Computed values

With HISS, we obtain for a Si dangling bond (backed by three Si, a centre of the Pb family) with Sb in place of the Si near the interface of structural model 3 of the Si(001)/SiO2 interface (0.9 Å into the Si from interface 1) (remark: one site in one model; shallow levels aren't counted) a charge state stable for all Fermi levels in the Si band gap of 0.00 e.

With HISS, we obtain for an O vacancy near the interface of HfO2 on SiO2 on Si(110) (0.3 Å into the amorphous SiO2 from interface 2, the first interface of SiO2 with HfO2, at a site bonded to 1 Hf + 1 Si) (remark: one site in one model; shallow levels aren't counted; includes a wider rearrangement of the stack) a charge state stable for all Fermi levels in the Si band gap of 2 e.